First-principles data

MACE-MPA-0 (machine-learned potential) run on wurtzite-derived zinc silicon nitride, +2.4% biaxial strain in the (010) plane finished: total energy per atom referenced to zero strain = 13.84 meV atom⁻¹, average in-plane stress (tensile positive) = 8.565 GPa
GFN1-xTB (tight binding) run on Al4As2PSb (#82), +1.6% biaxial strain in the (001) plane finished: total energy per atom referenced to zero strain = 2.658 meV atom⁻¹, average in-plane stress (tensile positive) = 1.161 GPa
PET-OMat-S (machine-learned potential) run on Fe2GeNi4Si (#123), -1% biaxial strain in the (001) plane finished: total energy per atom referenced to zero strain = 0.904 meV atom⁻¹, average in-plane stress (tensile positive) = -1.314 GPa
MEAM (force field) run on FeMn2Ni9 (#65), +2% biaxial strain in the (001) plane finished: total energy per atom referenced to zero strain = 5.787 meV atom⁻¹, average in-plane stress (tensile positive) = 4.032 GPa
PET-OMat-S (machine-learned potential) run on MoCoAl10 (R-3), +1.6% biaxial strain in the (0001) plane finished: total energy per atom referenced to zero strain = 4.323 meV atom⁻¹, average in-plane stress (tensile positive) = 2.728 GPa
PET-MAD-S 1.6 (machine-learned potential) run on ordered NiGe0.5Si0.5 (#26), +1% biaxial strain in the (010) plane finished: total energy per atom referenced to zero strain = 1.697 meV atom⁻¹, average in-plane stress (tensile positive) = 2.102 GPa
PBE run on NaS4ScY2 (#12), -1.5% uniaxial strain along [010] finished: total energy per atom referenced to zero strain = 1.573 meV atom⁻¹, uniaxial normal stress (compression negative) = -1.593 GPa
MACE-MPA-0 (machine-learned potential) run on FeIP (#31), +1% uniaxial strain along [010] (remark: doubtful: it relaxed to a cell whose proportions differ from the given one's by over 8%) finished: total energy per atom referenced to zero strain = 0.470 meV atom⁻¹, uniaxial normal stress (compression negative) = 0.757 GPa
PBE+D4 run on β-disodium disulfide, +1% uniaxial strain along [0001] finished: total energy per atom referenced to zero strain = 0.327 meV atom⁻¹, uniaxial normal stress (compression negative) = 0.479 GPa
PET-OMAD-S+D3(BJ) (machine-learned potential) run on ε-indium(II) selenide, -2.4% biaxial strain in the (0001) plane, other dimensions held finished: total energy per atom referenced to zero strain = 9.788 meV atom⁻¹, average in-plane stress (tensile positive) = -2.535 GPa
PBE run on AlB3P4 (P-43m), +0.5% uniaxial strain along [111] finished: total energy per atom referenced to zero strain = 0.296 meV atom⁻¹, uniaxial normal stress (compression negative) = 1.357 GPa
MACE-MPA-0+D3(BJ) (machine-learned potential) run on Ge2O8TiZr (#3), -0.75% biaxial strain in the (001) plane finished: total energy per atom referenced to zero strain = 1.049 meV atom⁻¹, average in-plane stress (tensile positive) = -1.878 GPa